Simulation summary

When InCuGeS3 (Ama2) is calculated with DFT (PBEsol), the computed lowest direct band-gap energy E_dir is 0.800 eV. When C10H10O2S2 (C2/c) ((010) in-plane biaxial strain of +1.5%) is calculated with HSE06+D3, the computed lowest direct band-gap energy E_dir is 4.772 eV, the strain energy is 0.091 meV atom⁻¹ and the average of the two in-plane principal stresses (tension taken as positive) is 0.312 GPa. We ran DFT-LDA on C6H14Te5 (C2) (3 GPa) and found that its computed lowest direct band-gap energy E_dir is 2.226 eV. When Cs3KPd2H4 (cesium potassium palladium hydride) (Amm2) (fixed Cs3RbPd2H4 cell) is calculated with HSE12, the computed lowest direct band-gap energy E_dir is 2.058 eV. When Ce2HfO6 (cerium hafnium oxide) (P-3m1) (-1% axial strain in the [0001] direction) is calculated with B3LYP, the computed lowest direct band-gap energy E_dir is 3.462 eV. We ran DFT (PBEsol) on Ba2SrS3 (P-3m1) and found that its computed lowest direct band-gap energy E_dir is 2.274 eV. When SnSi2 (tin silicide) (Pm) is calculated with HSE06 hybrid DFT, the computed lowest direct band-gap energy E_dir is 0.777 eV. We ran OFR2 on zinc-blende SiGe (F-43m) (+2% uniaxial strain along [001]) and found that its computed lowest direct band-gap energy E_dir is 1.767 eV. We ran CAM-B3LYP on cadmium oxide (CdO) (P6_3mc) and found that its computed lowest direct band-gap energy E_dir is 3.834 eV and its median photon energy of the optical transitions is 9.697 eV. Measurements on CdO (rocksalt, Fm-3m) find a smallest direct gap of 2.35 eV (direct optical gap). We ran HSE12s on Sb2SeO6 (Ccce) and found that its computed lowest direct band-gap energy E_dir is 2.654 eV and its median photon energy of the optical transitions is 6.988 eV. We ran rev-vdW-DF2 on S (C2/c) and found that its computed lowest direct band-gap energy E_dir is 1.674 eV. We ran mTASK on a 2D form of WMoS3Se (uniaxial strain εyy = +1%, y in-plane and ⊥ shortest lattice vector) and found that its computed lowest direct band-gap energy E_dir is 1.854 eV.